Calculated properties

LaSc2N3 (C2/m)
functional: r²SCAN
formation energy: -1.88 eV/atom

triclinic Rh₂GeS₅ (P1̄, triclinic)
functional: r²SCAN+rVV10
formation energy: -0.51 eV/atom

rhombohedral NiCo₃S₄ (R3̄m, rhombohedral)
functional: r²SCAN+rVV10
formation energy: -0.41 eV/atom

triclinic LiCo₅Mn₆Si₁₂N₂₄ (P1, triclinic)
functional: r²SCAN
formation energy: -0.90 eV/atom

orthorhombic Y₂Ge (Pnma, orthorhombic)
functional: r²SCAN
formation energy: -0.76 eV/atom

monoclinic Na₂Ni₂(SO₄)₃ (C2/c, monoclinic)
functional: r²SCAN+U
formation energy: -1.69 eV/atom

trigonal MgTi(BO₃)₂ (P3̄1c, trigonal)
functional: r²SCAN+U
formation energy: -2.95 eV/atom

monoclinic V₈WGe (C2/m, monoclinic)
functional: r²SCAN
formation energy: -0.13 eV/atom

monoclinic MgSn₂Sb₂ (C2, monoclinic)
functional: r²SCAN
formation energy: -0.17 eV/atom

monoclinic FeGaGe₂ (C2/m, monoclinic)
functional: r²SCAN
formation energy: 0.23 eV/atom

orthorhombic InAsO₄ (Cmcm, orthorhombic), spin-restricted
functional: r²SCAN+rVV10
formation energy: -1.64 eV/atom
experiment: InAsO4 (phase not stated): formation enthalpy = -233.8 kcal/mol (298 K)

SrCO3 (Cmcm)
functional: r²SCAN
formation energy: -2.33 eV/atom
experiment: SrCO3 (Pnma): formation enthalpy = -1218.4 kJ/mol (298 K)